Simulation summary

Within transition-state theory on HSE06-D3(BJ)//r2SCAN+rVV10, the reaction GeH4 → GeH3* + H* (with the H going to the surface's O) on amorphous HfO<sub>2</sub> with 6.7 OH/nm² (supercell area 1.19 nm², p<sub>gas</sub> = 10 Pa) (remark: r2SCAN+rVV10 missed its lab check on sticking probabilities; one patch of a glass that a learned potential made; other bonds change too; with estimated vibrations) is found to have a log10 of the forward rate constant from the adsorbed state (s⁻¹) at 250 °C of 1.8. Within transition-state theory on rev-vdW-DF2//r2SCAN+rVV10, the reaction [C4H12NSi]* + Mo(PhEt)2 → [C4H12NSi]Mo(PhEt)* + PhEt (Mo(PhEt)2 = bis(ethylbenzene)molybdenum) at a full inhibitor layer of bis(dimethylamino)dimethylsilane (bound by SiMe2(NMe2)2 + H* → SiC4H12N* + C2H7N; 2.1 per nm²), less one molecule per cell, on amorphous SiO2 with 4.1 OH per nm² (1.45 nm² cell, gas at 10 Pa) (remark: not checked against measurements; a lower path may exist; from a constrained structure, not a true saddle; one patch of a glass that a learned potential made; the reference layer relaxed to a lower form; the slab has a lower form; with estimated vibrations) is found to have a log10 of the forward rate constant from the adsorbed state (s⁻¹) at 250 °C of -11.9. Within transition-state theory on optB88-vdW//r2SCAN+rVV10, the reaction OctPO3H2 → C8H18O3P* + H* (by C-H scission; OctPO3H2 = octylphosphonic acid) on bare Ru(0001) (1.57 nm² cell, gas at 10 Pa) (remark: r2SCAN+rVV10 missed its lab check on sticking probabilities; crowded by its periodic images; with estimated vibrations) is found to have a log10 of the forward rate constant from the adsorbed state (s⁻¹) at 250 °C of 5.1. The reaction [C2H3O2]* + MoO2(acac)2 → acac* + [C2H3O2]MoO2(acac) (MoO2(acac)2 = bis(acetylacetonato)dioxomolybdenum) at a full inhibitor layer of acetic acid (bound by AcOH + NH2* → C2H3O2* + NH3; 4.3 per nm²) on amorphous Si<sub>3</sub>N<sub>4</sub> with 4.3×10¹⁴ cm⁻² NH<sub>2</sub> and 4.3×10¹⁴ cm⁻² NH (supercell area 1.16 nm², p<sub>gas</sub> = 10 Pa) was studied in transition-state theory on rev-vdW-DF2//r2SCAN+rVV10 (remark: not checked against measurements; a higher saddle may lie on the way; from a constrained structure, not a true saddle; its edge-sharing tetrahedra may be unusually reactive; one patch of a glass that a learned potential made; the slab has a lower form; with estimated vibrations), where its log10 of the forward rate constant from the adsorbed state (s⁻¹) at 250 °C equals -17.9. The reaction SiH2Cl2 → SiH2Cl* + Cl* on amorphous Al<sub>2</sub>O<sub>3</sub> with 7.2 OH/nm² (supercell area 1.11 nm², p<sub>gas</sub> = 10 Pa) was studied in transition-state theory on ωB97M-V//r2SCAN+rVV10 (remark: r2SCAN+rVV10 missed its lab check on sticking probabilities; includes a surface proton's move; one patch of a glass that a learned potential made; other bonds change too; the slab has a lower form; with estimated vibrations), where its log10 of the forward rate constant from the adsorbed state (s⁻¹) at 250 °C equals 8.2.